* TiCd₆O₈ (space group Fm3̄m): SevenNet-0 (machine-learned potential) volume 14.0 Å³/atom
* PbGe2 (space group I41/amd): PET-MAD-S 1.6 (machine-learned potential) volume 29.0 Å³/atom